First-principles data

Crystal & Case & Functional & Remark & Result \\
\hline
GeS$_{2}$ with an amorphous structure & reaction S-S + HF → S-F + H-S of one molecule with one S-S bond, at one 2.05 Å bond picked as typical, with the attacked S bonded to 1 S and 1 Ge, and the leaving S to 2 S at an angle of 107° to the bond & transition-state theory on r2SCAN+rVV10 & not checked against measurements; a learned potential made the glass; other bonds change too; the highest of 2 saddles; a higher saddle may lie on the way; no tunnelling or back reaction & log10 of the pre-exponential factor in s⁻¹ at 900 °C, including the zero-point contribution 12.8 \\
hydrogenated amorphous silicon carbonitride (a-SiCN:H, 39 at.% H, Si$_{36}$N$_{22}$C$_{28}$H$_{54}$ cell) & reaction Si-CH3 + NH3 → Si-NH2 + CH4 of one molecule with one Si-CH3 bond, a single 1.87 Å bond, picked for its low TS energy, between the attacked Si (bound to 2 N, 2 C) and the leaving C (bound to 3 H, 1 Si, angles to the bond 109°, 110°, 114°) & transition-state theory on r2SCAN+rVV10 & not checked against measurements; the glass is a bond-switching model; no tunnelling or back reaction & log10 of the pre-exponential factor in s⁻¹ at 25 °C, including the zero-point contribution 13.6; log10 of the rate constant in s⁻¹ from the pre-reaction complex at 400 °C -1.0; log10 of the number of reactions per bond per second at 400 °C when equilibrated with the gas at 1 bar -5.8; log10 of the pre-exponential factor in s⁻¹ at 400 °C, including the zero-point contribution 12.5; log10 of the rate constant in s⁻¹ from the pre-reaction complex at 900 °C 4.4; log10 of the number of reactions per bond per second at 900 °C when equilibrated with the gas at 1 bar -0.8 \\